We ran DFT (LDA) on S_{P} in YAlPAs (Pmm2) (1 out of 8) (remark: doubtful: it includes the strain energy of another functional's geometry) and found that its substitution energy is -1.22 eV.

When Ga2AlP3(11-20) (P3m1) (7.8 Å thick film) is calculated with DFT-PBEsol (remark: doubtful: it includes the strain energy of another functional's geometry), the surface energy is 0.90 J/m².